Simulation summary

We ran optB88-vdW//rev-vdW-DF2 on the reaction CHCHCHC(CH)CHC* → CCHCHC(CH)CHC* + H* on Ru(0001) (remark: the same calculation in rev-vdW-DF2 missed its lab check) and found that its activation barrier from the adsorbed reactant is 0.27 eV.